HSE06 on r2SCAN geometries run on silicon carbide (SiC) in P63mc, double Shockley-type stacking fault (DSSF) with Zhdanov notation (5,1) on (0001), 6H polytype, Zhdanov symbol read towards the Si-terminated face, fault-fault separation of 45 Å finished: computed band gap of the perfect crystal = 2.913 eV
HSE06 on r2SCAN geometries run on boron nitride (BN) in P63mc, IDB*-type inversion domain boundary on the (11-20) plane, periodic images 30 Å apart (remark: not checked against measurements) finished: computed band gap of the perfect crystal = 6.521 eV
r²SCAN run on InN in P63mc, inversion domain boundary of the type IDB* on (11-20), repeated every 30 Å (remark: not checked against measurements) finished: computed band gap of the perfect crystal = 0.08 eV
HSE06 on r2SCAN geometries run on zinc(II) selenide (ZnSe) in F-43m, intrinsic-type stacking fault on the (111) plane, 2% biaxial tensile strain in the plane, periodic repeat of 45 Å (remark: not checked against measurements) finished: computed band gap of the perfect crystal = 2.171 eV
HSE06 on r2SCAN geometries run on cadmium telluride (CdTe) in F-43m, intrinsic-type stacking fault on the (111) plane, 2% biaxial tensile strain in the plane, periodic repeat of 52 Å (remark: not checked against measurements) finished: computed band gap of the perfect crystal = 1.320 eV
TASK on r2SCAN geometries run on carbon (C) in Fd-3m, intrinsic-type stacking fault on the (111) plane, periodic images 47 Å apart (remark: not checked against measurements) finished: computed band gap of the perfect crystal = 4.326 eV
r²SCAN run on indium(III) phosphide (InP) in F-43m, intrinsic-type stacking fault on the (111) plane, εzz = −3% (z ∥ plane normal), enthalpy at the corresponding fixed σzz, repeat distance 46 Å (remark: not checked against measurements) finished: computed band gap of the perfect crystal = 1.050 eV
HSE06 on r2SCAN geometries run on gallium(III) phosphide (GaP) in P63mc, IDB*-type inversion domain boundary on the (10-10) plane, periodic images 30 Å apart (remark: not checked against measurements) finished: computed band gap of the perfect crystal = 2.176 eV
HSE06 on r2SCAN geometries run on silicon (Si) in P63/mmc, twin-like I3 (T2) stacking fault on (0001) planes, periodic images 51 Å apart finished: computed band gap of the perfect crystal = 0.970 eV
r²SCAN run on aluminum nitride (AlN) in F-43m, intrinsic-type stacking fault on the (111) plane, periodic images 50 Å apart (remark: not checked against measurements) finished: computed band gap of the perfect crystal = 3.943 eV
TASK on r2SCAN geometries run on germanium (Ge) in P63/mmc, (11-20) PSF, fault vector 1/2[1-101], fault spacing 30 Å (remark: not checked against measurements) finished: computed band gap of the perfect crystal = 0.494 eV
HSE06 on r2SCAN geometries run on cadmium sulphide (CdS) in P63mc, IDB*-type inversion domain boundary on the (10-10) plane, after a lateral shift from the ideal structure, 2% in-plane biaxial compressive strain, fault spacing 30 Å (remark: not checked against measurements) finished: computed band gap of the perfect crystal = 2.188 eV